{"formula": "interstitial F in amorphous In-Ga-O with an In/Ga atomic ratio of 3/1", "case": "mean over 4 sites with 2 In around the defect's anion, Fermi level at the conduction band minimum, against ½F2", "xc": "hybrid DFT (HSE06)", "remark": "a learned potential made the glass; not checked against measurements", "formation energy in charge state -1 [eV]": -2.79}
{"formula": "Mo(C2H4)Br3 adsorbed on the Mo (110) facet", "xc": "rev-vdW-DF2", "remark": "this method missed its lab check; some starts fell apart, so it may be short-lived", "E_f (vs. Mo(s), HBr(g), CH4(g), H2(g)) [eV]": -4.55}
{"formula": "CH2CC adsorbed on IrAl(110) exposing both Al and Ir atoms", "xc": "RPBE//rev-vdW-DF2", "remark": "the same calculation in rev-vdW-DF2 missed its lab check", "ΔE_form (ref. CH4(g) and H2(g)) [eV]": 4.95}
{"formula": "RhO(EtCp) adsorbed on Rh(211)", "xc": "RPBE//rev-vdW-DF2", "remark": "the same calculation in rev-vdW-DF2 missed its lab check; a bond is so stretched that an adsorbate may be little more than its pieces", "E_f (vs. Rh(s), CH4(g), H2O(g), H2(g)) [eV]": 7.63}
{"formula": "vacant O site in amorphous In–Ga–Zn oxide (In:Ga:Zn = 1:3:6)", "case": "mean over 3 sites with 4 Zn around the O site, Fermi level at the conduction band minimum, against ½O2", "xc": "hybrid DFT (HSE06)", "remark": "a learned potential made the glass; not checked against measurements; some of its traps are shallow in r2SCAN, and may ionise in a larger cell", "formation energy in charge state 0 [eV]": 3.69}
{"formula": "CNH2(ads) on Si-terminated TiSi2(111), C54 phase", "xc": "r2SCAN+rVV10//rev-vdW-DF2", "remark": "the same calculation in rev-vdW-DF2 missed its lab check", "E_f [CH4(g)/NH3(g)/H2(g) reference] [eV]": 2.05}
{"formula": "interstitial Cl in amorphous In2O3", "case": "mean over sites, Fermi level at the conduction band minimum, against ½Cl2", "xc": "HISS", "remark": "a learned potential made the glass; not checked against measurements", "formation energy in charge state -1 [eV]": -0.76}
{"formula": "interstitial Cl in amorphous In-Ga-O with an In/Ga atomic ratio of 1/5", "case": "mean over 4 sites with 1 In + 1 Ga around the defect's anion, Fermi level at the conduction band minimum, against ½Cl2", "xc": "hybrid DFT (HSE06)", "remark": "a learned potential made the glass; not checked against measurements", "formation energy in charge state -1 [eV]": -0.57}
{"formula": "Ru(chd) adsorbed on Ru(0001)", "case": "chd: 1,3-cyclohexadiene", "xc": "optB88-vdW//rev-vdW-DF2", "remark": "the same calculation in rev-vdW-DF2 missed its lab check", "energy of formation from Ru(s), CH4(g) and H2(g) [eV]": 5.49}
{"formula": "+2 charge state of the peroxide created when holes self-trap in an amorphous InGaZnO4 model cooled at 3 K/ps", "case": "within a few angstroms of one oxygen site at the valence band top, originally bonded to gallium at 1.82 Å and zinc at 1.89 and 1.90 Å, Fermi level at the conduction band bottom, relative to the film without the defect", "xc": "HSE06 (relaxed in HSE06)", "remark": "a learned potential made the glass; not checked against measurements, and a related check on crystals missed; one site in one model", "formation energy in charge state +2 [eV]": 3.48}
{"formula": "Pt(CH2)(CH3)(CO)2 on the Si-terminated PtSi(011) surface (axes b < a < c)", "xc": "rev-vdW-DF2", "remark": "this method missed its lab check", "E_f (vs. Pt(s), CH4(g), H2O(g), H2(g)) [eV]": 4.71}
{"formula": "CH2CHCH2 adsorbed on Ir(211) already carrying 3.7 O adatoms per square nanometre", "case": "in-plane cell area 1.09 nm²", "xc": "r2SCAN+rVV10//rev-vdW-DF2", "remark": "the same calculation in rev-vdW-DF2 missed its lab check on clean surfaces", "ΔE_form (ref. CH4(g) and H2(g)) [eV]": 1.75, "adsorption energy relative to that on the clean surface (positive = destabilized) [eV]": 0.92}